Calculated properties

trigonal BiCaKI₆ (No. 149) by PBEsol → Debye characteristic temperature from elastic data 85.88 K
rhombohedral AlGaNSb (No. 160) by rVV10 (remark: doubtful: it includes the strain energy of another functional's geometry) → E_f -0.3 eV per atom
cubic TaAlBa₂O₆ (No. 225), P = 10 GPa by LDA → cell volume per atom 12 Å³/atom
CuAl2-type NiTa₂, +1% equibiaxial strain in (100) by EAM (force field) (remark: without LO-TO splitting) → highest phonon wavenumber at q = 0 (without LO–TO splitting) 292 cm-1
orthorhombic AuTa (No. 67) by WC → calculated E_gap 0.0 eV
Sn2SeS (Cm) by PBEsol → cell volume per atom 30 Å³/atom
orthorhombic ordered Zn₀.₅Cd₀.₅Cl₂ (No. 17) by r2SCAN → static dielectric constant 6
monoclinic SnPdS₄ (No. 12) by rVV10 → cell volume per atom 21 Å³/atom
MgSiPAs (Cc) by rMS-RPBEl → CBM effective mass 0.36 m_0
cubic SnIrTa (No. 216) by AK13 → CBM effective mass 0.29 m_0
SnPbS2 (Pm) by r²SCAN+rVV10 → mean Pb-site bond distance (CN = 3) 2.865 Å
trigonal ZnBaO₂ (No. 152) by PBEsol0 → calculated lowest direct band-gap energy E_dir 4.740 eV
monoclinic TeCl₃ (No. 8) by HSE06+D3 → d_avg (Cl site to first-shell neighbours) 2.532 Å
tetragonal Si₂CGe (No. 115), ε_[100] = -1.5%, uniaxial by PBEsol (remark: without LO-TO splitting) → highest phonon wavenumber at q = 0 (without LO–TO splitting) 643 cm-1
trigonal In₂SrH₂ (No. 164) by PET-OMAD-S (machine-learned potential) → cell volume per atom 19 Å³/atom
orthorhombic Al₆Ga₂GdLa (No. 38) by HSE06 → cell volume per atom 20 Å³/atom
tetragonal AlY₄Mg₃ (No. 123) by HSE06 → E_f -0.2 eV per atom
MgCd2STe2 (P3m1) by PBEsol (remark: without LO-TO splitting) → highest phonon wavenumber at q = 0 (without LO–TO splitting) 266 cm-1
rhombohedral Ag₃K₂RbSb₂ (No. 166) by r2SCAN → E_f -0.4 eV per atom
rhombohedral ZrScP₂ (No. 166) by optB88-vdW → lowest Γ-point phonon frequency excluding acoustic modes (imaginary reported as negative) 168.1 cm-1
rhombohedral AlZnAsSe (No. 160) by PBEsol → elastic stiffness constant C13 37.60 GPa, elastic stiffness constant C33 129.4 GPa, elastic stiffness constant C44 30.04 GPa, Poisson's ratio (Hill) 0.284, speed of sound (longitudinal, polycrystalline) 5.007 km/s, S-wave velocity of the polycrystalline material 2.750 km/s
LiScCuAl (F-43m), on the lattice of LiScAuAl by HSE06 → density of electronic states g(E) within roughly 0.2 eV on either side of the Fermi level 0.127 states/eV per atom
rhombohedral ZnNiPtLa (No. 160) by r2SCAN → electrical resistivity at 300 K 23 μΩ·cm
Ca2PdO4 (Cmmm) by r2SCAN (remark: doubtful) → directionally averaged hole effective mass (harmonic mean) 1.633 m_0